Calculated properties

tetragonal (P42/nmc) HfO2 with K on 6.25% of the cation sites and compensating vacancies on 4.69% of the O sites, stress-free, one quasi-random Hf30K2O61 cell by HSE06 on r²SCAN+rVV10 geometries (remark: not checked against measurements; the polar phase is strongly distorted; the tetragonal cell is distorted, and is tetragonal only on average) -> energy of the highest filled state with respect to the polar Pca2_1 phase's, with the anions as the alignment reference -0.38 eV, anion-aligned conduction band edge, with the polar Pca21 phase's conduction band edge as zero 0.12 eV
antipolar Pbca phase of Hf₀.₂₅Zr₀.₇₅O₂ with Ba substituted on 3.12% of the cation sites and 1.56% of the O sites vacant for charge compensation, stress-free, one quasi-random Zr24Hf7BaO63 cell by HSE06 on r²SCAN+rVV10 geometries (remark: not checked against measurements) -> energy of the highest filled state with respect to the polar Pca2_1 phase's, with the anions as the alignment reference -0.10 eV, anion-aligned conduction band edge, with the polar Pca21 phase's conduction band edge as zero 0.01 eV